gas-phase abstraction Ru(dmpd)2 + OH → Ru(CH3C(CH2)CHC(CH2)CH2)(dmpd) + H2O, dmpd: 2,4-dimethylpentadienyl / ωB97X-D3(BJ) / C–H bond distance (reacting bond, first reactant): 1.10 Å / C-H Mayer BO (reacting bond, reactant 1): 0.95 / Hirshfeld charge of Ru in the first reactant: 0.38 e / Hirshfeld partial charge on C at the reaction center of the first reactant: -0.11 e
transition state of the gas-phase abstraction Ru(C6H6)(chd) + NH2 → Ru(cyclo[CH2CHCHCHCHCH])(C6H6) + NH3, doublet path; chd: 1,3-cyclohexadiene / ωB97X-D3(BJ) / distance between the C and H atoms of the bond being broken: 1.24 Å / MBO(C–H) for the breaking bond: 0.62 / incipient N–H bond distance: 1.39 Å / Mayer bond index for the forming N-H bond: 0.43
the reactant complex of the gas-phase reaction Si(OCH3)3(CH2CH2CH3) + Si(O)(OSiH3)3 → Si(OCH2)(OCH3)2(CH2CH2CH3) + Si(OH)(OSiH3)3, doublet; second reactant: a molecular model of a non-bridging oxygen, which is an Si-O radical; surface modeled: silica / ωB97X-D3(BJ) / interatomic distance R(C-H) for the bond cleaved during the reaction: 1.10 Å / MBO(C–H) for the bond broken during the reaction: 0.95 / distance between the O and H atoms that become bonded in the reaction: 2.45 Å / oxygen-hydrogen bond order from Mayer analysis for the bond that the reaction forms: 0.00
gaseous CHCl2I⁻, doublet, in loosely held pieces, anion of: dichloroiodomethane / ωB97X-D3(BJ) / C-H internuclear distance: 1.092 Å / minimum C-Cl distance: 1.704 Å / C-I internuclear distance: 3.780 Å
reactant complex of the gas-phase abstraction Ru(dmbd)(CO)3 + H → Ru(CH3C(CH2)C(CH2)CH2)(CO)3 + H2, doublet; dmbd: 2,3-dimethylbutadiene / ωB97X-D3(BJ) / interatomic distance R(C-H) for the bond cleaved during the reaction: 1.10 Å / MBO(C–H) for the bond broken during the reaction: 0.95 / H–H distance (bond formed in the reaction): 2.11 Å / MBO(H–H) for the bond made in the reaction: 0.00
the gas-phase abstraction SiHCl3 + CF3 → SiCl3 + CHF3 / ωB97X-D3(BJ) / length of the new carbon–hydrogen bond in the second reaction product: 1.10 Å / C–H Mayer bond order in the second product (new bond): 0.99 / Hirshfeld atomic charge of C in the second reaction product: 0.21 e
reactant complex of the gas-phase abstraction Nb((CH3)3CN)(N(CH3)2)3 + H → Nb(CH3C(CH2)(CH3)N)(N(CH3)2)3 + H2, spin doublet / ωB97X-D3(BJ) / interatomic distance R(C-H) for the bond cleaved during the reaction: 1.10 Å / MBO(C–H) for the bond broken during the reaction: 0.96 / H–H distance (bond formed in the reaction): 2.99 Å / MBO(H–H) for the bond made in the reaction: 0.00
the reactant complex of the gas-phase abstraction SiH(CH3)3 + O → SiH(CH2)(CH3)2 + OH, triplet / ωB97X-D3(BJ) / interatomic distance R(C-H) for the bond cleaved during the reaction: 1.10 Å / MBO(C–H) for the bond broken during the reaction: 0.93 / distance between the O and H atoms that become bonded in the reaction: 3.04 Å / oxygen-hydrogen bond order from Mayer analysis for the bond that the reaction forms: 0.00